According to ωB97M-V/SMD//B3LYP-D4 with no outer waters and a literature proton hydration energy, the aqueous equilibrium [In(OH)2(H2O)4]⁺ ⇌ [In(OH)3(H2O)3] + H⁺ (remark: this method missed its lab check; the method's mean absolute error on like measurements is 4.1 log units) has a pKa at 25 °C of 5.7 and a standard Gibbs energy of reaction at 25 °C of 32.8 kJ/mol.

According to r2SCAN ΔSCF, P on N's site next to P on N's site in wurtzite GaN (P63mc) (charge 0, atom: Ga with 2 N at 1.91 to 1.92 Å and 2 P at 2.20 Å, 2.2 Å from the defect) (remark: such values missed their lab check, which had only other elements) has a core-level Ga 2p binding-energy shift (relative to the perfect crystal) of -0.30 eV, an initial-state part of the Ga 2p shift (relative to the perfect crystal) of 0.16 eV and a final-state (screening) part of the Ga 2p shift (relative to the perfect crystal) of -0.46 eV.

According to PBEsol ΔSCF on r2SCAN+rVV10 geometries, a surface Ru atom (bonded to 6 Al and 4 Ru, and to N and O of the adsorbate; level with the adsorbate-free surface's top heavy atom) beside reacted NO (split into N (on Al and Ru) and O (on Al and Ru)) on clean (110)-oriented RuAl surface (coverage 1.00 × 10¹⁴ cm⁻²) (remark: its lab check passed, but had no case like this; its calibration, in a metal, may not carry over; other products may be lower) has a core-level Ru 3d5/2 binding energy (from the Fermi level, calibrated to one measured line) of 279.37 eV.

According to harmonic transition-state theory on rev-vdW-DF2, the reaction Ta(NH)Cl2* → TaNCl2* + H* on N-terminated ε-TaN(10-11) (remark: this method missed its lab check on barriers; the barrier may be far too high, as the path may not begin at the reactant's lowest pose) has a log10 of the forward rate constant in s⁻¹ (200 °C) of 3.6, a log10 of the forward rate constant in s⁻¹ (300 °C) of 5.3, a log10 of the forward rate constant in s⁻¹ (400 °C) of 6.4 and a log10 of the backward rate constant in s⁻¹ (300 °C, per site at unit coverages) of -1.5.

At the PBE0-D3(BJ) level, gaseous [BiBr3]2 shows a dipole moment of 2.33 D, a HOMO energy of -8.19 eV, a calculated HOMO-LUMO gap of 5.22 eV, a zero-point energy of 11.6 kJ/mol, a standard entropy at 298 K of 584 J/(mol K) and a harmonic wavenumber of the strongest infrared band of 215 cm-1.

According to transition-state theory on RPBE//r2SCAN+rVV10, the reaction O-H* + AlHMe2 → O-AlMe2* + H2 (first ligand exchange) on α-cristobalite SiO<sub>2</sub>(101) surface with 4.9 single silanol groups/nm² (simulation box cross-sectional area: 1.63 nm2) (remark: r2SCAN+rVV10 missed its lab check on barriers) has a log10 of the rate of crossing the barrier in s⁻¹ (from the gas at 1 Torr, per free site, 300 °C) of -0.2, a log10 of the rate of crossing the barrier in s⁻¹ (from the gas at 1 Torr, per free site, 400 °C) of -0.2, a log10 of the rate constant of crossing the barrier in s⁻¹ (from the adsorbed state, 100 °C) of 6.0, a log10 of the rate constant of crossing the barrier in s⁻¹ (from the adsorbed state, 200 °C) of 7.5, a log10 of the rate constant of crossing the barrier in s⁻¹ (from the adsorbed state, 300 °C) of 8.4 and a log10 of the rate constant of crossing the barrier in s⁻¹ (from the adsorbed state, 400 °C) of 9.1.

According to r2SCAN meta-GGA, an O atom (bonded to 3 In and 1 Zn; 3.90 Å from the defect) at interstitial H (charge -1; as a hydroxyl; nearest metals In at 2.5 Å, In at 2.6 Å, In at 2.6 Å, Ga at 2.9 Å and In at 3.0 Å) in a-InGaZnO (In:Ga:Zn = 1:2:1) (remark: not checked against measurements; a learned potential made the glass; it may ionize in a larger cell; metals trap two of the electrons, and in HSE06 such forms are almost never as stable as charge +1; includes a lasting rearrangement of the glass; without the cell's charged background, about 0.2 eV higher per unit of positive charge; with the core hole its sign may differ) has an initial-state O 1s binding-energy shift (relative to its element's mean in the defect-free film) of 0.62 eV and an initial-state O 1s binding-energy shift (relative to the same atom without the defect) of 0.40 eV.

According to HSE06 on r2SCAN geometries, a Ga atom (bonded to 4 O at 1.83 to 1.92 Å) in amorphous InGaZnO<sub>4</sub> cooled from the melt at 270 K/ps (defect-free, melt-quenched sample 4) (remark: such values missed their lab check; a learned potential made the glass) has a quadrupole coupling C_Q of ⁷¹Ga of 18.1 MHz.

At the r2SCAN+rVV10 level, polar orthorhombic (Pca21) Hf<sub>0.5</sub>Zr<sub>0.5</sub>O<sub>2</sub> with Mg on 3.12% of the cation sites and compensating vacancies on 1.56% of the O sites (ε<sub>biax</sub> = -3%, (001) film, one Zr<sub>16</sub>Hf<sub>15</sub>MgO<sub>63</sub> SQS, monodomain, axes: 1 long, 3 along P (P = 0 in fluorite)) (remark: not checked against measurements; functionals disagree widely) shows a piezoelectric constant e33 of -0.23 C/m².

At the B2GP-PLYP-D3(BJ)//ωB97X-D3(BJ) level, the gas-phase ion-pair process e⁻ + WF<sub>5</sub>(SH) → WF<sub>5</sub>⁺ + SH⁻ + e⁻ (remark: not checked against measurements) shows a thermochemical threshold energy at 0 K of 9.26 eV.

According to rev-vdW-DF2//r2SCAN+rVV10, the reaction Ru(acac)3 → Ru(acac)2* + acac* (Ru(acac)3 = tris(acetylacetonato)ruthenium) on amorphous Ta<sub>2</sub>O<sub>5</sub> surface with an OH density of 4.7 nm⁻² (1.27 nm² of surface per supercell) (remark: r2SCAN+rVV10 missed its lab check on barriers; a lower path may exist; crowded by its periodic images; one patch of a glass that a learned potential made; other bonds change too; the saddle may be that of another motion; the slab has a lower form) has an activation barrier (from the adsorbed state) of 2.42 eV and a transition-state energy (relative to the separated reactants) of 0.75 eV.

According to a collision-limit estimate on PBE0-D3(BJ), the gas-phase reaction SiI → Si + I (remark: not checked against measurements) has a log10 of an upper bound on the high-pressure rate constant in s⁻¹ (200 °C) of -18.9, a log10 of an upper bound on the high-pressure rate constant in s⁻¹ (300 °C) of -13.0 and a log10 of an upper bound on the high-pressure rate constant in s⁻¹ (400 °C) of -8.9.

According to r2SCAN meta-GGA, a free-standing (111) nanofilm (thickness 0.71 nm) of cubic scandium trialuminide (Al<sub>3</sub>Sc) (Pm-3m, no. 221) (3-monolayer film, J ∥ [10-1], 300 K) (remark: not checked against measurements; very sensitive to the Fermi level) has a ballistic conductance per width of 2.94 G₀/nm, a ballistic conductance per cross-sectional area of 0.321 ×10¹⁵ S/m², a ratio to the bulk's ballistic conductance per area of 0.562 and a ratio to the bulk's conductivity (at the same constant relaxation time) of 0.252.

According to r2SCAN meta-GGA, one impact of a neutral 25 eV He atom on clean W(100) (incident along the normal, on a line that passes 0.77 Å from W at the top and 1.23 Å from W 1.5 Å below the top, slab at 0 K, at the moment of the greatest force on the projectile) (remark: not checked against measurements; one trajectory, not a mean) has a potential energy (relative to the slab at rest and the projectile far away) of 22.54 eV.

At the LAK on r2SCAN geometries level, a Ga atom (bonded to 4 O; to 5 O without the defect; 2.28 Å from the defect) at an O vacancy (charge +2; the missing O was bonded to 3 Ga; nearest metals Ga at 1.8 Å, Ga at 2.1 Å, Ga at 2.3 Å, In at 2.8 Å and Ga at 3.3 Å) in amorphous In-Ga-Zn oxide (In:Ga:Zn = 1:4:1) (remark: such values missed their lab check; a learned potential made the glass; includes a lasting rearrangement of the glass) shows a quadrupole coupling C_Q of ⁷¹Ga of 17.7 MHz.

According to r2SCAN+rVV10, the band of the skeletal bend at Hf bonded to seven O (mixed with the symmetric Hf-O stretch of OH bonded to two Hf; skeletal bend at Hf bonded to two Cl and four O; 2 modes per cell) at the reacting site after the step O-HfCl3* + H2O → O-HfCl2(OH)* + HCl (earlier: HfCl4 binds at O-H and loses Cl as HCl) on OH-covered monoclinic HfO<sub>2</sub>(-111) (2.3 terminal OH nm⁻², 2.3 bridging OH nm⁻²) (computational cell 1.3 nm² in area) (remark: such values missed their lab check in r2SCAN+rVV10; the product may have lower forms; less sure, as it couples to atoms that were held) has a harmonic wavenumber of the band's lowest mode of 511 cm-1 and a harmonic wavenumber of the band's highest mode of 517 cm-1.

At the DD-r2SCAN level, Sb on Ge's site next to a vacancy of Ge in diamond-cubic Ge (Fd-3m) (net spin 1 μB at charge -2 and 0 μB at charge -3) (remark: less sure for a partly filled level; depends on the cell's size) shows a mass-weighted displacement ΔQ between the charge states (-2/-3) of 1.51 amu^½ Å and a largest displacement of an atom between the charge states (-2/-3) of 0.06 Å.

According to rev-vdW-DF2, MgCp2 adsorbed on bare Co(0001) (coverage 1.19 per nm², reacted: split into MgC5H5 (on Co) and C5H5 (on Co), 5 Mg-C bonds opened) (remark: the same calculation in r2SCAN+rVV10 missed its lab check; other products may be lower) has a reactive adsorption energy from the gas (negative if exothermic) of -2.60 eV.

According to scalar-relativistic Hartree-Fock, the V–Cs pair (neutral atoms, isolated) (lowest-energy state found, zero impact parameter, as a function of c.m. collision energy) (remark: not checked against measurements) has a distance of closest approach (at 3000 eV) of 0.4377 Å.

According to RPBE//rev-vdW-DF2, *C<sub>2</sub>H<sub>2</sub> → *CHC + *H on t-MoSi<sub>2</sub>(112) (tetragonal phase, Si-terminated) (remark: not checked against measurements) has a reaction energy (each species adsorbed separately) of -0.26 eV.

At the PBEsol on rescaled r2SCAN geometries level, the Al-O complex (substitutional Al and off-center substitutional O on two Ir sites) in cubic iridium (Ir) (Fm-3m, no. 225) (108-atom host supercell) (remark: the same calculation in r2SCAN missed its lab check on indium's pairs in Cu and Ag; may include binding to the vacancy beside O) shows a binding energy (of the most stable configuration found, positive if they attract) of 0.860 eV.

According to r2SCAN ΔSCF on r2SCAN+rVV10 geometries, an F atom (bonded to P) of intact adsorbed PF5 on hydroxylated α-Al2O3(0001), with 15.3 bridging OH per nm² (coverage 0.73 per nm²) (remark: not checked against measurements; at best metastable, as a reacted form is lower; a bond of the surface opens) has a core-level F 1s binding-energy shift (relative to F bonded to P in gaseous PF5, 1.54 Å from its heavy neighbour) of -4.39 eV, an initial-state part of the F 1s shift (relative to F bonded to P in gaseous PF5, 1.54 Å from its heavy neighbour) of -3.48 eV and a final-state (screening) part of the F 1s shift (relative to F bonded to P in gaseous PF5, 1.54 Å from its heavy neighbour) of -0.91 eV.

At the r2SCAN meta-GGA level, a Zn atom (bonded to 4 O; to 5 O without the defect; 2.26 Å from the defect) at interstitial H (charge +1; as a hydroxyl; nearest metals Zn at 2.3 Å, Zn at 2.5 Å, In at 2.5 Å, In at 2.7 Å and In at 2.9 Å) in a-InGaZnO (In:Ga:Zn = 5:1:6) (remark: not checked against measurements; a learned potential made the glass; without the cell's charged background, about 0.2 eV higher per unit of positive charge; with the core hole its sign may differ) shows an initial-state Zn 1s binding-energy shift (relative to its element's mean in the defect-free film) of 0.13 eV and an initial-state Zn 1s binding-energy shift (relative to the same atom without the defect) of 0.31 eV.

At the r2SCAN with HSE06 band edges level, titanium-site arsenic in macedonite (lead titanium oxide) (remark: this method missed its lab check) shows a highest stable charge of 1 e and a lowest stable charge of -1 e.

At the r2SCAN+rVV10 level, the band of the wag of NH2 bonded to Si (one mode per cell) at the reacting site after the step NH3(g) → NH2* + H* (at the two atoms of one dimer (bare Si and bare Si)) on clean Si(001)-(2×1) surface (computational cell 2.4 nm² in area) (remark: the product may have lower forms) shows a harmonic wavenumber of 366 cm-1.

At the PBE0-D3(BJ)//ωB97X-D3(BJ) level, the gas-phase dissociative ionization e⁻ + TiCp(NH2) → TiCp⁺ + NH2 + 2 e⁻ (remark: not checked against measurements) shows a thermochemical threshold energy at 0 K of 9.64 eV.

According to LAK, Li2ZnGe (P63/mmc) (r2SCAN structure) has a mean Fermi velocity of 7.37 ×10⁵ m/s.

At the r2SCAN meta-GGA level, Zn on Si sites of the (011) twin boundary in the C54 polymorph of TiSi<sub>2</sub> (0.88 solute atoms nm⁻², cell setting with a shortest and c longest) (remark: not checked against measurements) shows a segregation energy from the same sort of site in bulk TiSi2 (negative if bound) (most stable site) of -0.19 eV.

According to rev-vdW-DF2//r2SCAN+rVV10, the reaction RuO4 → RuO3* + O* at a full inhibitor layer of pivalic acid (bound by tBuCOOH → C5H9O2* + ½ H2; 3.8 per nm²), less one molecule per cell, on clean Ru(0001) (1.57 nm² of surface per supercell) (remark: not checked against measurements; an unconfirmed saddle; other bonds change too) has a transition-state energy (relative to the separated reactants) of -4.54 eV and a shift of the transition-state energy by the inhibitor (inhibited less uninhibited surface, each at its best site) of 0.00 eV.

At the ωB97M-V//ωB97X-D3(BJ) level, the gas-phase ion-pair formation e⁻ + TiCl4(NCMe) → TiCl4⁻ + MeCN⁺ + e⁻ (NCMe: acetonitrile) (remark: not checked against measurements) shows a thermochemical threshold energy at 0 K of 9.13 eV.

At the ωB97M-V/SMD//B3LYP-D4 level, the breaking of the Ga-P bond in a cluster model of GaP, Ga(OH)<sub>2</sub>(H<sub>2</sub>O)-PH<sub>2</sub>, on reaction with HF in the aqueous phase (4 extra explicit H2O, [etchant] = 1 M, incoming ligand coordinates to the metal first) (remark: this method missed its lab check; includes the metal's uptake of water; the metal may hold too few waters) shows an electronic energy of the product complex relative to the separated reactants of -90.0 kJ/mol.

According to DFT-LDA, a (001) superlattice of perovskite SrTiO3 and BaTiO3 (1 and 3 cation planes in turn, stress-free) (remark: not checked against measurements) has an energy relative to 0.25 perovskite SrTiO3 + 0.75 perovskite BaTiO3 of 9.2 meV per formula unit.